## K2NaLiPbO4 in Cm, #8
DFT-HSE06 results
volume: 15.2 Å³/atom